Calculated properties

optB88-vdW//r²SCAN+rVV10 predicts that the reaction [C2H3O2]* + Hf(MeCp)2Me2 → Me* + [C2H3O2]Hf(MeCp)2Me (Hf(MeCp)2Me2 = dimethylbis(methylcyclopentadienyl)hafnium) at a full inhibitor layer of acetic acid (bound by AcOH + NH2* → C2H3O2* + NH3; 4.3 per nm²) on amorphous Si3N4 with 4.3×10¹⁴ cm⁻² NH2 and 4.3×10¹⁴ cm⁻² NH (1.16 nm² cell) (remark: not checked against measurements; its edge-sharing tetrahedra may be unusually reactive; one patch of a glass that a learned potential made; the slab has a lower form) has a reaction energy (from the separated reactants to the adsorbed products) of -1.87 eV and a reaction energy (from the separated reactants to the separated products) of -0.69 eV.

B2GP-PLYP-D3(BJ)//ωB97X-D3(BJ) gives gaseous Mo(CO)(CNMe) (name: carbonyl(methyl isocyanide)molybdenum) (remark: a ground state's spin is unsure) a vertical ionization energy of 6.65 eV.

optB88-vdW//rev-vdW-DF2 predicts that the surface reaction Al(C2H5)2(CH3O)_ads → Al(C2H5)(CH3O)_ads + C2H5_ads on Al3Ta(110), Al termination (remark: this method puts whole depositions too far uphill) has a reaction energy (each species adsorbed separately) of 0.16 eV.

B2GP-PLYP-D3(BJ)//ωB97X-D3(BJ) predicts that gaseous Rh(OAc) (name: (acetato)rhodium) (remark: not checked against measurements) has a vertical ionization energy of 8.53 eV, an adiabatic ionization energy of 7.92 eV and a vertical electron affinity of 0.84 eV.

CCSD(T)//ωB97X-D3(BJ) gives the gas-phase ion-pair formation e⁻ + HfEtCl → HfEt⁺ (rearranged) + Cl⁻ + e⁻ (remark: not checked against measurements; the spin-orbit correction may lower a closed shell slightly too much) a thermochemical threshold energy at 0 K of 8.16 eV.

DFT (LDA) gives polar orthorhombic HfO2 (space group Pca2_1) with 12.5% of the cations replaced by In and 12.5% by Nb (stress-free, one quasi-random Hf24In4Nb4O64 cell, single domain, axis 1 the long one and 3 along the polarization as counted from fluorite) (remark: not checked against measurements) a piezoelectric constant d33 of -2.7 pm/V, a piezoelectric constant d31 of -3.6 pm/V, a piezoelectric constant d32 of -1.4 pm/V, a piezoelectric constant d15 of -2.9 pm/V, a piezoelectric constant d24 of 8.1 pm/V and a piezoelectric constant d33,f of a clamped film (along c) of -4.27 pm/V.

DFT-r2SCAN predicts that a regular Si-N bond near the interface of Si3N4 on the polar faces of GaN (1.1 Å into the amorphous Si3N4 from interface 2, the N face, (000-1), of GaN against Si3N4, total charge 0, reaction: Si-N + H2O → Si-OH + H-N) (remark: one path at one site in one model; the bonds that change differ from those named; an end point may not be fully relaxed; may include a change elsewhere in the stack; the path dips below its end; not checked against measurements) has a reaction energy (final less initial state) of -0.08 eV.

transition-state theory on rev-vdW-DF2//r²SCAN+rVV10 predicts that the reaction MoOF4 → MoOF3* + F* at a full inhibitor layer of butanethiol (bound by BuSH → C4H9S* + ½ H2; 5.9 per nm²), less one molecule per cell, on bare molybdenum(110) (1.54 nm² cell, gas at 10 Pa) (remark: not checked against measurements; from a constrained structure, not a true saddle; the adsorbed precursor is ionized, so this holds only at about one per cell; the inhibitors move aside, over an unknown barrier; the top may be a constrained point on the way into the layer; with estimated vibrations) has a log10 of the rate constant of the reaction from the adsorbed state in s⁻¹ (400 °C) of 8.2.

HSE06 on r²SCAN+rVV10 geometries gives ilmenite PbSnO3 (stress-free) (remark: not checked against measurements; the ilmenite-type cell's phonons weren't tested) an energy relative to the perovskite phase of -355.8 meV per formula unit.

HSE06-D3(BJ)//r²SCAN+rVV10 predicts that the etch step (*Ge)2GeCl2 → the surface without it + GeCl2(g) (GeCl2 leaving; once the site has reacted with 1 Cl2) on Si0.5Ge0.5(100)-(2×1), with one Cl on each dimer atom (at a site where one Ge atom starts bonded to Cl at 2.14, Cl at 2.25, Ge at 2.43, Ge at 2.53 Å, 1.22 nm² cell) (remark: r2SCAN+rVV10 missed its lab check on desorption; includes the strain of a crowded layer; one random arrangement of the alloy) has a reaction energy (to the separated products) of 1.00 eV and a desorption energy of the gaseous product of 0.42 eV.

DFT-r2SCAN predicts that a Zn atom (bonded to 4 O; 3.80 Å from the defect) at an O vacancy (charge +2; the missing O was bonded to 3 In; nearest metals In at 2.2 Å, In at 2.5 Å, Ga at 2.7 Å, Zn at 2.7 Å and Zn at 2.8 Å) in amorphous In-Ga-Zn-O (In:Ga:Zn = 2:1:1) (remark: not checked against measurements; a learned potential made the glass; includes a lasting rearrangement of the glass; without the cell's charged background, about 0.2 eV higher per unit of positive charge; with the core hole its sign may differ) has an initial-state Zn 1s binding-energy shift (relative to its element's mean in the defect-free film) of -0.42 eV and an initial-state Zn 1s binding-energy shift (relative to the same atom without the defect) of 0.19 eV.

LDA on rescaled PBEsol geometries predicts that the [010] step on the (100) surface of TiN (titanium(III) nitride) (space group Fm-3m) (unreconstructed, one layer high, from the vicinal (201) surface with terraces 4.2 Å wide) (remark: rough, as it depends on the slab's thickness; such dipoles came out smaller than the few measured ones) has a step dipole moment per period (positive if it lowers the work function) of -0.019 D.

LAK on r²SCAN geometries predicts that an O atom (bonded to 1 In and 2 Ga at 1.84 to 2.11 Å) in amorphous InGaZnO4 of low density (4.75 g/cm³) (defect-free, quenched sample 2) (remark: such values missed their lab check; a learned potential made the glass) has a quadrupole coupling C_Q of ¹⁷O of 4.43 MHz.

r²SCAN on r²SCAN+rVV10 geometries gives one Ar atom in PSG with a cation fraction P/(P + Si) of 1/9 (model Si32P4O74) (at one cell's lowest site, centred 3.13 Å from the nearest atom of the undisturbed glass, closest contact Ar to O 3.17 Å) (remark: not checked against measurements; the glass is a bond-switching model) a solution energy (from the free gas, negative if bound) of -0.04 eV.

HSE06 + Boltzmann transport with a constant mean free path gives HfIrGe (space group Pnma) (r2SCAN structure, axes b < a < c) (remark: the same calculation in r2SCAN missed its lab check; the mean Hall coefficient's sign depends on the scattering that is assumed) an ordinary weak-field Hall coefficient at 295 K (negative if electron-like) (field along a) of -1.52 ×10⁻¹⁰ m³/C, an ordinary weak-field Hall coefficient at 295 K (negative if electron-like) (field along b) of 1.22 ×10⁻¹⁰ m³/C, an ordinary weak-field Hall coefficient at 295 K (negative if electron-like) (field along c) of 0.237 ×10⁻¹⁰ m³/C and an ordinary weak-field Hall coefficient at 295 K (negative if electron-like) (averaged over directions) of -0.021 ×10⁻¹⁰ m³/C.

CCSD(T)//ωB97X-D3(BJ) gives the gas-phase dissociation MgHEt → MgEt + H (remark: not checked against measurements) a bond dissociation energy at 0 K of 2.95 eV.

PBE0-D3(BJ)//ωB97X-D3(BJ) gives the gas-phase dissociative electron attachment e⁻ + Ta(NtBu)(NMe2)2 → Ta(NMe2)2 + NtBu⁻ (remark: not checked against measurements) a thermochemical threshold energy at 0 K of 5.70 eV.

scalar-relativistic PBE0 predicts that the Li–Cu pair (neutral atoms, isolated) (lowest electronic state found, relative to the separate atoms) (remark: not checked against measurements) has an interaction energy (1.3 Å apart) of 3.264 eV, an interaction energy (1.4 Å apart) of 1.756 eV, an interaction energy (1.5 Å apart) of 0.675 eV, an interaction energy (1.6 Å apart) of -0.110 eV and an interaction energy (1.8 Å apart) of -1.084 eV.

ωB97M-V//ωB97X-D3(BJ) gives the gas-phase electron-impact dissociative ionization Ir(PF3)4 + e⁻ → PF3⁺ + Ir(PF3)3 + 2e⁻ (remark: not checked against measurements) a thermochemical threshold energy at 0 K of 13.15 eV.

DFT-PBEsol predicts that the band of the rock of CH2 bonded to C and S (mixed with the rock of CH3 bonded to C; one mode per cell) at the reacting site after the step EtSH → SEt* + H* (EtSH dissociates at a bond to H) on bare Ru(0001) (1.0 nm² cell) (remark: not checked against measurements; the product may have lower forms) has an infrared intensity (per cell, field normal to the surface) of 0.0 km/mol.

r²SCAN (VASP) gives Sc_Ga at the ESF on the (111) plane in GaAs (gallium monoarsenide) (space group F-43m) (charge 0, relative to its site in the bulk) (remark: not checked against measurements) a site energy (1.2 Å from the fault's middle towards the anion face, in cubic stacking) of -0.071 eV, a site energy (2.0 Å from the fault's middle towards the cation face, in hexagonal stacking) of -0.058 eV, a site energy (4.5 Å from the fault's middle towards the anion face, in hexagonal stacking) of -0.062 eV, a site energy (5.3 Å from the fault's middle towards the cation face, in cubic stacking) of -0.066 eV and a site energy (8.6 Å from the fault's middle towards the cation face, in cubic stacking) of -0.001 eV.

DFT-r2SCAN gives interstitial H in Dy2O3 (space group Ia-3) a Bader charge of the H atom (defect charge +1) of 0.57 e and a Bader charge of the H atom (defect charge -1) of -0.65 e.

HSE06 (partly with r²SCAN force constants) + T-matrix and Boltzmann transport gives interstitial Fe in beta-carborundum (charge +2, no free-carrier scattering, 1e20 defects/cm³) (remark: the same calculation in r2SCAN missed its lab check on dopants that give free carriers; the defect's scattering is probably a little low; may not be converged in the phonon mesh) a reduction of the lattice thermal conductivity at 300 K of 51 % and an added thermal resistivity at 300 K of 1.9 m K/kW.

ωB97M-V//ωB97X-D3(BJ) gives the gas-phase ion-pair formation e⁻ + thiophene → C4H3S⁺ (SMILES [c]1ccsc1) + H⁻ + e⁻ (remark: not checked against measurements; a ground state's spin is unsure) a thermochemical threshold energy at 0 K of 12.76 eV.

DFT-r2SCAN gives germanium-doped ZrO2, monoclinic P21/c polymorph, 6.25% cation-site doping (clamped to the polar phase's (111) plane at -1% biaxial strain, in its own lowest orientation, one quasi-random Zr30Ge2O64 cell) (remark: not checked against measurements; the monoclinic phase is strongly distorted) a theoretical band gap (counting any defect levels) of 4.43 eV.

ωB97X-D3(BJ) predicts that the reactant complex of the gas-phase protolysis WH2Cp2 + HCl → WHCp2Cl + H2 (singlet) has an entropy at 298 K and 1 bar relative to the separated reactants of -126.6 J/(mol K) and a total Hirshfeld charge on the first reactant's atoms of 0.10 e.

optB88-vdW//rev-vdW-DF2 predicts that the reaction cyclo[CCCHCHCHCH]* → CCHCHCHCHC* on Ru/Si-terminated CsCl-type RuSi(110) (remark: not checked against measurements) has a reaction energy (each species adsorbed separately) of 0.64 eV.

PBE0-D3(BJ)//ωB97X-D3(BJ) gives the gas-phase dissociative electron attachment e⁻ + RuCpH(CO)2 → RuCp(CO)2⁻ + H (remark: not checked against measurements) a thermochemical threshold energy at 0 K of 1.29 eV.

RPBE//r²SCAN+rVV10 predicts that the reaction Li* + F* + PMe3(g) → Li vacancy + LiF(PMe3)(g) at a top Li atom (originally bonded to 5 F) on LiF(100) (1.18 nm² cell) (remark: not checked against measurements) has an overall reaction energy per atom removed of 2.57 eV.

DFT-r2SCAN predicts that an O vacancy with one extra H atom near the interface between (001)-oriented bixbyite In2O3 and an amorphous Al2O3 overlayer (0.1 Å into the amorphous Al2O3 from interface 1) (remark: one site in one model; shallow levels aren't counted; the passivant doesn't stay bonded at the defect) has a stable charge across the gap of bixbyite In2O3 of 3 e.

DFT-r2SCAN gives a pair made of a W-for-In substitution and a C-for-O substitution in bixbyite diindium trioxide (charge +3, C1 symmetry, local vibrational mode: the highest of 2 found about its light atoms, mainly a stretch of W-C) (remark: its lab check passed, but had no case like this) a harmonic wavenumber of 906 cm-1, a harmonic wavenumber (¹³C in place of ¹²C at the defect's C) of 877 cm-1 and a harmonic wavenumber (¹⁸O in place of ¹⁶O at an O 1.52 Å from the defect's C) of 903 cm-1.

RPBE//r²SCAN+rVV10 predicts that the reaction N2H4 → NHNH2* + H* (dissociative adsorption) on adsorbate-free Ir(111) (1.02 nm² cell) (remark: not checked against measurements) has an adsorption energy before reaction (negative if bound) of -0.62 eV, a reaction energy (from the separated reactants to the product) of -0.47 eV and a reaction energy (from the separated reactants to the product, at the best site found) of -0.75 eV.